First-principles data

crystal & system & method & remark & result \\
\hline
CH3C(CH2)(CH3)N adsorbed on N-terminated ε-TaN(10-11) & - & rev-vdW-DF2 & this method missed its lab check & formation energy E$_{f}$ with respect to gaseous CH$_{4}$, NH$_{3}$ and H$_{2}$ 1.05 eV \\
SiHF adsorbed on Ni-terminated δ-Ni2Si(100) (axes b < a < c) & - & RPBE//rev-vdW-DF2 & the same calculation in rev-vdW-DF2 missed its lab check & formation energy E$_{f}$ with respect to gaseous HF, SiH$_{4}$ and H$_{2}$ -1.81 eV \\
N on O's site in amorphous In-Ga-Zn oxide (In:Ga:Zn = 2:3:1) & at an O site originally bonded to Ga at 1.87 Å, Ga at 2.04 Å, In at 2.26 Å, In at 2.41 Å, Fermi level at the conduction band minimum, against ½N2 and ½O2 & DFT-r2SCAN & a learned potential made the glass; not checked against measurements, and a related check on crystals missed; a single hole may be bound too weakly; one site in one model; may include the glass's own relaxation & formation energy at charge 0 4.74 eV \\
adsorbed Al(CH$_{3}$)F on Mo(110) & - & r2SCAN+rVV10//rev-vdW-DF2 & the same calculation in rev-vdW-DF2 missed its lab check; some starts fell apart, so it may be short-lived & energy of formation from Al(s), CH$_{4}$(g), HF(g) and H$_{2}$(g) -2.21 eV \\
O at an interstitial site in amorphous In-Ga-Zn oxide (In:Ga:Zn = 2:1:3 at. ratio) & at a site where it rests at charge 0 as a peroxide ion, with O bonded to In at 2.16 Å, In at 2.25 Å, In at 2.29 Å, and O bonded to Zn at 2.07 Å, Zn at 2.10 Å, Fermi level at the conduction band minimum, against ½O2 & DFT-HSE06 & a learned potential made the glass; not checked against measurements, and a related check on crystals missed; one site in one model & formation energy at charge 0 1.00 eV \\
cyclo[CCCH2CHCCCHCH] adsorbed on Al/Ir-terminated IrAl(110) & - & r2SCAN+rVV10//rev-vdW-DF2 & the same calculation in rev-vdW-DF2 missed its lab check & formation energy referenced to gas-phase CH$_{4}$ and H$_{2}$ 10.40 eV \\
Si-terminated MoSi$_{2}$(10-11) slab (hexagonal bulk structure) with C2 adsorbed & - & rev-vdW-DF2 & this method missed its lab check & formation energy referenced to gas-phase CH$_{4}$ and H$_{2}$ 3.75 eV \\
Cl on O's site in amorphous In-Zn oxide (In:Zn = 1:2) & at an O site originally bonded to Zn at 1.87 Å, Zn at 1.89 Å, In at 2.13 Å, Fermi level at the conduction band minimum, against ½Cl2 and ½O2 & DFT-HSE06 & a learned potential made the glass; not checked against measurements; one site in one model; in a larger cell the conduction band may take its electrons; includes a lasting rearrangement of the glass & formation energy at charge -1 2.67 eV \\